First-principles data

With DFT (r2SCAN), we obtain for Ca5Cd3 (P4/mmm, No. 123) an interband contribution to ε_2 at 3 eV of 5.0 and an interband contribution to ε_2 at 5 eV of 2.7.